Relaxed structures from a DFT study of Si substituting for Sc at the coincidence interface of Al3Sc(111) with Si-terminated 3C-SiC(111)

They can include metastable forms and reference structures, such as a clean host or a free molecule. Learned potentials proposed many of the starting structures, and made any amorphous part.

A slab (Al72C52Sc23Si53, net moment 9.3 μB), relaxed in r2SCAN with the first 42 atoms held:
200
Lattice="11.5584 0 0 -5.7792 10.0099 0 0 0 35.03" pbc="T T F"
Si 0.038 0.011 13.966
Si 3.166 0.738 13.956
Si 6.247 1.494 13.966
Si 9.35 2.297 14.007
Si 0.934 3.042 13.97
Si 4.047 3.822 13.999
Si 7.133 4.646 13.97
Si -1.353 5.386 13.966
Si 1.764 6.127 13.999
Si 4.901 6.952 13.999
Si -3.546 7.731 13.956
Si -0.467 8.432 13.956
Si 2.645 9.213 13.97
C 1.39 1.29 14.541
C 4.519 2.018 14.539
C -3.136 5.917 14.541
C -0.034 6.62 14.539
C 6.227 8.263 14.539
C -2.209 8.97 14.476
C 0.899 9.693 14.541
C 9.83 0.523 14.655
C 7.574 2.768 14.655
C -0.912 3.6 14.655
C 2.263 4.312 14.652
C 5.369 5.163 14.652
C 3.079 7.427 14.652
Al 4.756 1.57 16.538
Al -0.542 6.639 16.538
Al 6.497 8.692 16.538
Al 1.865 1.313 16.568
Al 10.68 1.352 16.554
Al 7.867 1.618 16.554
Al -2.055 3.921 16.554
Sc 6.381 3.928 16.563
Sc 0.688 4.052 16.563
Al -3.393 6.317 16.568
Sc 3.642 8.921 16.563
Al 0.681 9.271 16.568
Al 3.391 4.073 16.657
Al 5.011 6.259 16.657
Al 2.309 6.569 16.657
Sc -2.209 8.97 16.673
Si 9.798 0.5 4.936
Si 11.534 0 6.536
Si 3.124 0.757 6.474
Si 6.229 1.525 6.476
Si 9.36 2.255 6.537
Si 0.907 3.078 6.476
Si 4.013 3.837 6.481
Si 7.127 4.604 6.478
Si -1.325 5.378 6.478
Si 1.793 6.151 6.477
Si 4.909 6.907 6.476
Si -3.54 7.688 6.474
Si -0.426 8.454 6.474
Si 2.717 9.255 6.537
C 1.332 1.273 7.05
C 6.228 8.21 7.049
C 4.454 2.04 7.066
C 7.58 2.794 7.051
C -0.881 3.568 7.051
C 2.238 4.358 7.07
C 5.35 5.114 7.07
C -3.103 5.889 7.066
C 0.016 6.658 7.065
C 3.136 7.444 7.053
C -2.205 8.972 7.059
C 0.922 9.742 7.05
C 9.798 0.5 7.25
Si 1.345 1.276 8.973
Si 4.459 2.038 8.971
Si 7.572 2.803 8.974
Si -0.879 3.58 8.974
Si 2.235 4.355 8.975
Si 5.347 5.117 8.975
Si -3.102 5.89 8.972
Si 0.013 6.661 8.971
Si 3.133 7.433 8.977
Si 6.238 8.203 8.973
Si -2.207 8.97 8.964
Si 0.912 9.738 8.974
Si 9.8 0.501 9.083
C 4.912 0.241 9.557
C 8.015 1.013 9.601
C -0.425 1.799 9.601
C 2.679 2.561 9.57
C 5.793 3.318 9.571
C 8.898 4.088 9.57
C 0.454 4.866 9.571
C 3.57 5.636 9.577
C 6.675 6.402 9.57
C -1.768 7.171 9.56
C 1.357 7.94 9.571
C 4.468 8.704 9.603
C -3.987 9.489 9.558
Si 4.91 0.234 11.461
Si 8.016 1.015 11.493
Si -0.426 1.799 11.493
Si 2.688 2.556 11.476
Si 5.794 3.311 11.476
Si 8.9 4.088 11.475
Si 0.446 4.87 11.477
Si 3.57 5.634 11.485
Si 6.678 6.408 11.476
Si -1.774 7.174 11.461
Si 1.348 7.937 11.477
Si 4.474 8.711 11.495
Si -3.981 9.493 11.462
C 3.135 0.767 12.045
C -3.555 7.69 12.046
C -0.426 8.444 12.046
C 0.019 0.01 12.068
C 6.251 1.515 12.069
C 9.35 2.299 12.1
C 0.898 3.087 12.083
C 4.022 3.842 12.088
C 7.118 4.591 12.075
C -1.341 5.369 12.062
C 1.793 6.138 12.09
C 4.898 6.915 12.098
C 2.7 9.226 12.081
Al 0.628 2.307 18.895
Sc 3.476 2.299 18.897
Al 6.431 2.31 18.889
Sc 9.351 2.297 18.922
Al 7.924 4.748 18.896
Al -0.737 4.821 18.888
Sc 6.507 7.219 18.896
Sc 0.73 7.384 18.896
Al 2.163 9.847 18.894
Al 5.022 9.771 18.889
Al 2.081 4.808 18.965
Al 5.035 4.755 18.964
Al -2.153 7.302 18.952
Al 3.601 7.339 18.964
Al -3.68 9.758 18.952
Al -0.788 9.852 18.952
Sc 0.67 0.623 21.251
Al 3.559 0.626 21.295
Sc 6.464 0.644 21.251
Al 9.355 0.621 21.281
Al -0.756 3.138 21.281
Al 2.106 3.135 21.282
Al 5.007 3.128 21.29
Al 7.9 3.133 21.281
Sc -2.194 5.626 21.251
Al 0.686 5.647 21.291
Sc 3.574 5.634 21.28
Al 6.47 5.613 21.282
Al -3.64 8.126 21.295
Al 5.028 8.128 21.292
Al -0.756 8.151 21.296
Al 2.143 8.154 21.283
Al -0.767 1.463 23.632
Al 2.12 1.46 23.646
Al 5.022 1.465 23.644
Al 7.911 1.469 23.631
Al -2.201 3.961 23.632
Al 3.573 3.962 23.65
Al -3.643 6.463 23.646
Al -0.76 6.465 23.644
Al 5.024 6.469 23.65
Al -5.097 8.972 23.644
Al 0.687 8.98 23.644
Sc 0.689 3.966 23.658
Sc 6.463 3.969 23.658
Al 2.127 6.473 23.651
Sc -2.205 8.971 23.68
Sc 3.573 8.968 23.659
Al 0.682 2.327 26.045
Sc 3.576 2.282 25.956
Al 6.467 2.327 26.042
Sc 9.354 2.298 25.983
Al -0.737 4.783 26.041
Al 7.886 4.784 26.044
Sc 0.672 7.31 25.957
Sc 6.478 7.311 25.957
Al 2.156 9.793 26.044
Al 4.993 9.795 26.042
Al 2.16 4.816 26.134
Al 4.992 4.817 26.133
Al -2.204 7.33 26.065
Al 3.573 7.271 26.135
Al -3.627 9.792 26.064
Al -0.784 9.792 26.066
Sc 0.676 0.634 28.346
Sc 6.472 0.636 28.348
Sc -2.203 5.625 28.346
Al 2.069 3.14 28.375
Al 5.08 3.142 28.372
Al 0.665 5.573 28.373
Al 6.49 5.58 28.373
Al 2.167 8.187 28.373
Al 4.981 8.186 28.373
Al 9.355 0.603 28.529
Al -0.736 3.144 28.528
Al 7.886 3.148 28.527
Al 3.574 0.642 28.555
Al -3.658 8.13 28.553
Al -0.749 8.133 28.555

A slab (Al72C52Sc23Si53, net moment 12.8 μB), relaxed in r2SCAN with the first 42 atoms held:
200
Lattice="11.5584 0 0 -5.7792 10.0099 0 0 0 35.03" pbc="T T F"
Si 0.038 0.011 13.966
Si 3.166 0.738 13.956
Si 6.247 1.494 13.966
Si 9.35 2.297 14.007
Si 0.934 3.042 13.97
Si 4.047 3.822 13.999
Si 7.133 4.646 13.97
Si -1.353 5.386 13.966
Si 1.764 6.127 13.999
Si 4.901 6.952 13.999
Si -3.546 7.731 13.956
Si -0.467 8.432 13.956
Si 2.645 9.213 13.97
C 1.39 1.29 14.541
C 4.519 2.018 14.539
C -3.136 5.917 14.541
C -0.034 6.62 14.539
C 6.227 8.263 14.539
C -2.209 8.97 14.476
C 0.899 9.693 14.541
C 9.83 0.523 14.655
C 7.574 2.768 14.655
C -0.912 3.6 14.655
C 2.263 4.312 14.652
C 5.369 5.163 14.652
C 3.079 7.427 14.652
Al 4.756 1.57 16.538
Al -0.542 6.639 16.538
Al 6.497 8.692 16.538
Al 1.865 1.313 16.568
Al 10.68 1.352 16.554
Al 7.867 1.618 16.554
Al -2.055 3.921 16.554
Sc 6.381 3.928 16.563
Sc 0.688 4.052 16.563
Al -3.393 6.317 16.568
Sc 3.642 8.921 16.563
Al 0.681 9.271 16.568
Al 3.391 4.073 16.657
Al 5.011 6.259 16.657
Al 2.309 6.569 16.657
Sc -2.209 8.97 16.673
Si 3.125 0.759 6.492
Si 6.238 1.525 6.495
Si 9.35 2.297 6.496
Si 0.902 3.071 6.496
Si 4.013 3.837 6.495
Si 7.124 4.604 6.496
Si -1.321 5.378 6.495
Si 1.794 6.149 6.495
Si 4.905 6.915 6.495
Si -3.543 7.685 6.492
Si -0.428 8.457 6.492
Si 2.686 9.226 6.496
Si -5.763 9.998 6.495
C 9.798 0.5 7.078
C 1.347 1.274 7.077
C 4.458 2.041 7.076
C 7.57 2.808 7.078
C -0.876 3.583 7.078
C 2.236 4.353 7.08
C 5.347 5.118 7.08
C -3.101 5.888 7.077
C 0.015 6.661 7.076
C 3.129 7.429 7.08
C 6.239 8.199 7.076
C -2.209 8.97 7.069
C 0.907 9.739 7.077
Si 9.799 0.501 8.98
Si 1.348 1.276 8.979
Si 4.459 2.039 8.978
Si 7.57 2.806 8.98
Si -0.878 3.584 8.98
Si 2.236 4.355 8.983
Si 5.346 5.117 8.983
Si -3.102 5.888 8.979
Si 0.014 6.662 8.978
Si 3.131 7.429 8.983
Si 6.24 8.2 8.978
Si -2.209 8.97 8.972
Si 0.908 9.738 8.979
C 4.908 0.242 9.57
C 8.024 1.011 9.582
C -0.432 1.792 9.582
C 2.68 2.562 9.583
C 5.791 3.319 9.584
C 8.899 4.088 9.582
C 0.456 4.868 9.584
C 3.571 5.634 9.591
C 6.676 6.398 9.583
C -1.768 7.171 9.57
C 1.356 7.94 9.583
C 4.465 8.714 9.584
C -3.987 9.488 9.57
Si 4.91 0.235 11.465
Si 8.025 1.013 11.477
Si -0.433 1.792 11.477
Si 2.688 2.557 11.48
Si 5.794 3.31 11.48
Si 8.9 4.087 11.477
Si 0.447 4.87 11.48
Si 3.571 5.634 11.489
Si 6.677 6.407 11.48
Si -1.775 7.173 11.465
Si 1.348 7.937 11.48
Si 4.471 8.721 11.48
Si -3.982 9.493 11.465
C 0.017 0.01 12.069
C 3.135 0.768 12.054
C 6.256 1.513 12.069
C 9.35 2.297 12.102
C 0.894 3.083 12.083
C 4.023 3.842 12.098
C 7.118 4.591 12.083
C -1.341 5.368 12.069
C 1.793 6.138 12.098
C 4.897 6.921 12.098
C -3.556 7.689 12.054
C -0.426 8.444 12.054
C 2.701 9.227 12.083
Al 0.627 2.309 18.897
Sc 3.476 2.299 18.895
Al 6.431 2.31 18.887
Sc 9.351 2.297 18.924
Al 7.925 4.747 18.893
Al -0.736 4.821 18.888
Sc 6.508 7.22 18.894
Sc 0.731 7.383 18.896
Al 2.165 9.846 18.894
Al 5.021 9.772 18.89
Al 2.08 4.808 18.966
Al 5.035 4.756 18.962
Al -2.152 7.302 18.953
Al 3.601 7.34 18.965
Al -3.681 9.76 18.952
Al -0.787 9.851 18.952
Sc 0.667 0.624 21.255
Al 3.557 0.625 21.294
Sc 6.468 0.644 21.252
Al 9.356 0.622 21.283
Al -0.756 3.138 21.283
Al 2.105 3.139 21.283
Al 5.005 3.128 21.284
Al 7.906 3.13 21.277
Sc -2.192 5.624 21.252
Al 0.687 5.649 21.296
Sc 3.572 5.635 21.287
Al 6.469 5.614 21.274
Al -3.639 8.128 21.293
Al 5.024 8.128 21.292
Al -0.755 8.151 21.3
Al 2.141 8.152 21.287
Al -0.771 1.467 23.649
Al 2.113 1.47 23.641
Al 5.024 1.466 23.635
Al 7.914 1.468 23.646
Al -2.199 3.959 23.647
Sc 6.472 3.964 23.627
Al -3.643 6.462 23.634
Al 5.02 6.456 23.65
Al -5.108 8.976 23.64
Sc 0.688 3.975 23.664
Al 3.582 3.972 23.651
Al -0.758 6.469 23.652
Al 2.13 6.47 23.673
Sc -2.214 8.977 23.686
Al 0.685 8.976 23.651
Sc 3.568 8.964 23.663
Sc 3.571 2.272 25.937
Sc 6.486 7.32 25.934
Al 6.458 2.326 26.021
Sc 9.355 2.298 26.023
Al 7.884 4.792 26.022
Sc 0.657 7.32 25.979
Al 4.986 9.794 26.048
Al 0.68 2.336 26.053
Al -0.739 4.793 26.055
Al 2.165 4.801 26.124
Al 5.014 4.806 26.084
Al -2.209 7.33 26.061
Al 3.589 7.274 26.123
Al -3.647 9.804 26.073
Al -0.785 9.799 26.061
Al 2.147 9.791 26.057
Sc 6.438 0.656 28.343
Al 5.011 3.197 28.343
Sc -2.235 5.646 28.343
Al 6.412 5.614 28.339
Sc 0.651 0.649 28.367
Al 2.117 3.178 28.386
Si 3.129 5.894 28.402
Al 4.97 8.127 28.38
Al 9.328 0.583 28.529
Al 3.55 0.663 28.54
Al -0.732 3.177 28.529
Al 7.831 3.182 28.524
Al 0.585 5.656 28.493
Al -3.689 8.142 28.537
Al -0.811 8.172 28.543
Al 2.057 8.217 28.493
